{"compound": "Na₂AgBi", "space_group": "No. 63", "method": "DFT-r2SCAN", "volume [Å³/atom]": 27.4}
{"compound": "AgHgGaSe₃", "space_group": "No. 20", "method": "r2SCAN with spin-orbit coupling", "Rashba coefficient of the conduction edge in r2SCAN [eV Å]": 0.12, "share of the conduction edge's spins on one axis in r2SCAN [%]": 51, "overall share of the conduction edge's spins on one axis in r2SCAN [%]": 51, "valley splitting of the valence edge in r2SCAN [meV]": 0.000}
{"compound": "LaAuSn₃", "space_group": "No. 107", "method": "DFT-r2SCAN", "magnetic moment [μB/atom]": 0.00}
{"compound": "Mg₃AuGa₂Al₃", "space_group": "No. 189", "method": "r2SCAN, for the best-conducting or the mean polarisation", "remark": "above a zero of ε1 at 2.52 eV that is too damped to count", "energy of the lowest plasmon for the best-conducting or the mean polarisation [eV]": 14.62}